## Ca3PbH2 (Cmcm), (110) surface plane, 13.9 Å thick
DFT-r2SCAN results
ionization energy: 2.9 eV

## Ca4PbTe5 (I4/mmm), (001) surface plane, 15.8 Å thick
DFT-HSE06 results
ionization energy: 4.6 eV

## AgCl (silver chloride) (P4_2/mnm), (100) surface plane, 7.1 Å thick
mTASK results
ionization energy: 5.8 eV
experiment: AgCl (Fm-3m): ionisation energy 7.55 eV (UPS)

## Fr2Te3 (Cmc21), (110) surface, 13.9 Å film
DFT-r2SCAN results
ionization energy: 4.1 eV

## In3GaTeSe3 (Pm), two-dimensional structure, 2-layer slab
DFT (LDA) results
remark: doubtful
ionization energy: 5.4 eV

## Cs4RhO4 (I4/m), (100) surface, 4.3 Å film
r²SCAN+D3(BJ) results
remark: not the ground state
ionization energy: 2.0 eV

## HgZn3S4 (P3m1), (11-20) surface plane, 5.8 Å thick
DFT (LDA) results
ionization energy: 6.2 eV

## Ca2AlTaO6 (P2_1/c), (010) surface plane, 10.8 Å thick
DFT-HSE06 results
ionization energy: 6.9 eV

## MgPb3SnS5 (R3m), (11-20) surface, 4.0 Å film
DFT-PBEsol results
ionization energy: 5.0 eV

## In2AlAs3 (Cmc2_1), (110) surface plane, 4.1 Å thick
DFT-HSE06 results
ionization energy: 5.9 eV

## TiSn3S8 (P2/m), two-dimensional structure, 2-layer slab
r²SCAN+D3(BJ) results
ionization energy: 6.8 eV

## Sn5GeSe6 (C2/m), (010) surface, 12.5 Å film
BEEF-vdW results
ionization energy: 4.7 eV

## Ga3PAs2 (C2), (100) surface, 11.8 Å film
DFT (LDA) results
ionization energy: 5.2 eV

## NaRaIrH6 (F-43m), (110) surface plane, 5.6 Å thick
HLE17 results
ionization energy: 5.6 eV

## Ga2SiSe (I-42d), (110) surface, 4.0 Å film
DFT-PBEsol results
ionization energy: 5.3 eV

## Pb2SO4F2 (C2/c), (001) surface plane, 12.3 Å thick
DFT-r2SCAN results
ionization energy: 6.0 eV

## PtS2 (platinum disulfide) (Pbca), two-dimensional structure, 2-layer slab
vdW-DF-cx results
ionization energy: 5.6 eV

## Ruddlesden-Popper barium orthostannate, (100) surface plane, 6.2 Å thick
DFT-PBEsol results
ionization energy: 3.9 eV

## Mo2SSeTe2 (C2/m), two-dimensional structure, 1 ML
r²SCAN+D3(BJ) results
remark: doubtful
ionization energy: 5.9 eV

## HgZn2SSe2 (Cm), (010) surface plane, 8.0 Å thick
HISS results
ionization energy: 6.6 eV

## Y2GeCl2, two-dimensional structure
DFT-HSE06 results
ionization energy: 4.5 eV

## ZrSnS4 (C2/m), two-dimensional structure, 1 ML
r²SCAN+rVV10 results
ionization energy: 7.0 eV

## PbCdI4 (C2/m), sheet, 2 layers
vdW-DF-cx results
ionization energy: 6.1 eV

## GaAl2PAs2 (Immm), (100) surface, 3.6 Å film
DFT-HSE06 results
remark: doubtful: this k-mesh is coarse for a metal
ionization energy: 5.3 eV

## CsMgBr3 (cesium magnesium bromide) (P6_3/mmc), (10-10) surface plane, 13.1 Å thick
HISS results
ionization energy: 7.0 eV

## K2Na2HgAs2 (R-3m), (0001) surface plane, 9.4 Å thick
DFT-r2SCAN results
ionization energy: 2.1 eV

## Ba2CdSb2 (Cmc21), (100) surface, 9.7 Å film
HSEsol results
ionization energy: 3.8 eV

## W3Mo2S7Se3 (Cm), two-dimensional structure, 2-layer slab
optB88-vdW results
remark: doubtful
ionization energy: 4.7 eV

## SrYSe2F (P4/nmm), (101) surface, 7.8 Å film
r²SCAN+D3(BJ)-ATM results
ionization energy: 4.2 eV

## Ba5O4 (I4/m), (101) surface plane, 9.3 Å thick
HLE17 results
ionization energy: 2.5 eV

## Ag2BrI (P63mc), sheet, 1 layer
rev-vdW-DF2 results
remark: doubtful
ionization energy: 6.2 eV

## YF3 (yttrium fluoride) (P-3c1), (0001) surface plane, 10.4 Å thick
DFT (LDA) results
ionization energy: 9.1 eV